InGaZnO4 in the amorphous state, Ga atom (bonded to 5 O; 3.86 Å from the defect) at an O vacancy holding two H (charge +2; as one H on metal and a hydroxyl; the missing O was bonded to 1 In, 1 Ga and 1 Zn; nearest metals Ga at 1.8 Å, In at 2.4 Å, Zn at 2.5 Å, Zn at 3.0 Å and Ga at 3.6 Å); LAK on r²SCAN geometries (remark: such values missed their lab check; a learned potential made the glass); ⁷¹Ga quadrupole coupling C_Q (eQV_zz/h) -16.5 MHz
alpha-quartz SiO2 (space group P3221), C on O's site next to interstitial F, in its lowest form at each charge; DD-r²SCAN (remark: the supercell may bias an open shell's anisotropy; not checked against measurements); P_min (q = 0), lowest principal value of the elastic dipole tensor P_ij (P > 0 for expansion) 0.5 eV; intermediate eigenvalue of the elastic dipole tensor in charge state 0 (positive for lattice expansion) 3.7 eV; elastic dipole tensor, max. principal value (q = 0, > 0 for expansion) 8.1 eV